HSE predicts that CaCoPtSi2 (I-4m2) (remark: doubtful) has a C44 of 62.56 GPa, a Poisson's ratio νH in the Hill approximation of 0.253, an aggregate compressional wave velocity VP of 5.192 km/s, a polycrystalline transverse sound velocity of 2.987 km/s and a Debye temperature from elastic constants of 386.4 K.

PET-OMat-S (machine-learned potential) predicts that trigonal Co₂Pt₇ (P-31m, no. 162) has a C44 of 64.71 GPa, a Poisson's ratio νH in the Hill approximation of 0.344, an aggregate compressional wave velocity VP of 4.154 km/s, a polycrystalline transverse sound velocity of 2.024 km/s and a Debye temperature from elastic constants of 275.9 K.

MACE-MPA-0 (machine-learned potential) gives trigonal NaMnVF₆ (P312, no. 149) a C44 of 13.03 GPa, a Poisson's ratio νH in the Hill approximation of 0.298, an aggregate compressional wave velocity VP of 4.546 km/s, a polycrystalline transverse sound velocity of 2.440 km/s and a Debye temperature from elastic constants of 330.9 K.

GGA-PBEsol gives cubic ZrMo₃ (Fm-3m, no. 225) a C44 of 56.27 GPa, a Poisson's ratio νH in the Hill approximation of 0.347, an aggregate compressional wave velocity VP of 5.784 km/s, a polycrystalline transverse sound velocity of 2.799 km/s and a Debye temperature from elastic constants of 368.5 K.

EAM (force field) gives tetragonal Co₄Pd₄Ni (I4/mmm, no. 139) a C44 of 88.37 GPa, a Poisson's ratio νH in the Hill approximation of 0.357, an aggregate compressional wave velocity VP of 5.014 km/s, a polycrystalline transverse sound velocity of 2.362 km/s and a Debye temperature from elastic constants of 336.9 K.

SevenNet-0 (machine-learned potential) gives tetragonal VMoCo₈ (P4/m, no. 83) a C44 of 95.67 GPa, a Poisson's ratio νH in the Hill approximation of 0.374, an aggregate compressional wave velocity VP of 5.835 km/s, a polycrystalline transverse sound velocity of 2.615 km/s and a Debye temperature from elastic constants of 392.7 K.

GAM gives Hg4STe3 (P3m1) a C44 of 9.89 GPa, a Poisson's ratio νH in the Hill approximation of 0.348, an aggregate compressional wave velocity VP of 2.452 km/s, a polycrystalline transverse sound velocity of 1.183 km/s and a Debye temperature from elastic constants of 119.2 K.

SevenNet-0 (machine-learned potential) predicts that trigonal Cs₂LiTiCl₆ (P-3m1, no. 164) has a C44 of 2.13 GPa, a Poisson's ratio νH in the Hill approximation of 0.340, an aggregate compressional wave velocity VP of 2.429 km/s, a polycrystalline transverse sound velocity of 1.197 km/s and a Debye temperature from elastic constants of 130.1 K.

PET-OMat-S (machine-learned potential) predicts that trigonal GaAl₅B₂N₈ (P3m1, no. 156) has a C44 of 103.8 GPa, a Poisson's ratio νH in the Hill approximation of 0.310, a calculated Vickers hardness (empirical relation) of 13.76 GPa, an aggregate compressional wave velocity VP of 9.545 km/s, a polycrystalline transverse sound velocity of 5.005 km/s and a Debye temperature from elastic constants of 782.7 K.

PET-MAD-S 1.6+D3(BJ) (machine-learned potential) gives rhombohedral BiAt₃ (R-3, no. 148) a C44 of 6.43 GPa and a Poisson's ratio νH in the Hill approximation of 0.302.

GGA-PBEsol predicts that trigonal Pb₄Sn₂Se₅Te (P3m1, no. 156) has a C44 of 47.32 GPa, a Poisson's ratio νH in the Hill approximation of 0.257, an aggregate compressional wave velocity VP of 3.429 km/s, a polycrystalline transverse sound velocity of 1.961 km/s and a Debye temperature from elastic constants of 212.5 K.

SevenNet-l3i5 (machine-learned potential) gives rhombohedral CsSrCaO₆Br (R3, no. 146) a C44 of 24.35 GPa, a Poisson's ratio νH in the Hill approximation of 0.319, an aggregate compressional wave velocity VP of 4.570 km/s, a polycrystalline transverse sound velocity of 2.358 km/s and a Debye temperature from elastic constants of 306.1 K.